Simulation summary

compound & space group & system & method & remark & E_f [eV] \\
\hline
Ru2CoNi3Al6 & P3m1, No. 156 & neutral Al-on-Ni antisite (site 1 of 3), pure-element reservoirs, 36-atom supercell & vdW-DF2 & doubtful: it includes the strain energy of another functional's geometry & 1.81 \\
Ti4AgIn3 & I4/mmm & neutral In vacancy (next to 4 In and 8 Ti), 32-atom cell, from the pure elements & DFT-PBEsol & - & 2.34 \\